Calculated properties

PET-OMat-S (machine-learned potential) gives Hf2Ge (I4/mcm) (-2% biaxial strain in the (001) plane) a lowest optical phonon at the zone centre (negative if imaginary) of 88.53 cm⁻¹. HSE06+D3(BJ) predicts that MoSSe (Cm) (+2.25% biaxial strain in the (100) plane, other dimensions held) has a lowest optical phonon at the zone centre (negative if imaginary) of 123.7 cm⁻¹.